Simulation summary

CrRh2Zn [Fm-3m, no. 225]; r²SCAN; compression modulus 200 GPa
RbMnBi [P4/nmm, no. 129]; r2SCAN+rVV10; compression modulus 23 GPa
BaMg3TiN4 [Cm, no. 8]; r²SCAN; compression modulus 114 GPa
M-antimony(III) oxide fluoride; r2SCAN+rVV10; compression modulus 30 GPa
InCr2Te4 [Fd-3m, no. 227]; r2SCAN+rVV10; compression modulus 53 GPa
Mg4IrIn3 [P4/mmm, no. 123]; r²SCAN; compression modulus 58 GPa
Ba3Y2MoO9 [P-3m1, no. 164]; r²SCAN; compression modulus 130 GPa
BiIn2CrO6 [R3]; r2SCAN+U; compression modulus 167 GPa
HoRuB4 [Pbam, no. 55]; r²SCAN; compression modulus 236 GPa
Ba4Mg3Au [P4/mmm, no. 123]; r²SCAN; compression modulus 20 GPa
Sr2Mn2O5 [Pbam, no. 55]; r2SCAN+U; compression modulus 121 GPa
Ni2Fe3V(PO4)6 [R3, no. 146]; r2SCAN+U; compression modulus 144 GPa